Calculated properties

DFT-r2SCAN predicts that D03 Fe3Ga (211) [Fm-3m, cubic] has a work function φ of 4.25 eV.
r2SCAN0 predicts that Cs2CaCl4 [I4/mmm] has a calculated bandgap of 7.51 eV.
DFT-r2SCAN predicts that the (10-10) surface of Ca2MnAl3 [P63/mmc] has a work function φ of 2.84 eV.
DFT-r2SCAN predicts that ScTi2Mn [P4/nmm, tetragonal] has a net magnetization of 0.03 μB/atom.
DFT-HSE06 gives BiThPaO6 [Imm2, orthorhombic] (wavelength: 589) a refractive index n at 589 nm from the HSE06 band structure of 2.29 and an optical birefringence at a wavelength of 589 nm based on the HSE06 electronic structure of 0.040.
r2SCANh gives hexagonal FeInO3 [P63/mmc] a calculated direct gap Eg^dir of 2.57 eV, a density of 6.22 g cm⁻³ and a decomposition energy (negative if stable) of 11 meV per atom.
r2SCAN+rVV10 predicts that LaYTe3 [C2/c, monoclinic] (spin polarisation off) has a volume per atom of 38.0 Å³ per atom.
DFT-r2SCAN predicts that HfInGa2 [I-4m2, tetragonal] has a density of 9.35 g cm⁻³, a decomposition energy (negative if stable) of 34 meV per atom, a crystal binding energy relative to isolated atoms of 3.95 eV per atom and a DOS at EF of 0.29 per eV per atom.
DFT-HSE06 gives MgF2 [Cmcm, orthorhombic] a calculated bandgap of 8.27 eV. Measurements on MgF2 (P42/mnm) find a band gap of 12.2 eV.
DFT-r2SCAN predicts that AgZrO3 [P-1, triclinic] has a volume per atom of 12.9 Å³ per atom.
DFT-r2SCAN predicts that Ba2TiSiO6 [P-3m1, trigonal] has a net magnetization of 0.00 μB/atom.
r2SCAN+rVV10 gives Ag4NiTe4 [P2_1/c, monoclinic] a ΔHf of -0.07 eV per atom.
r2SCAN+rVV10 gives Ca2CuSb [Fm-3m, cubic] a bulk modulus B0 of 46 GPa.
r2SCAN+U predicts that Li2FeF4 [Cmcm, orthorhombic] has a bulk modulus B0 of 77 GPa.
DFT-r2SCAN predicts that Y2Fe3CoSi4 [P-4m2, tetragonal] has a bulk modulus B0 of 124 GPa.
r2SCAN+rVV10 predicts that Rh2SiSe5 [Cm, monoclinic] has a calculated direct gap Eg^dir of 0.39 eV.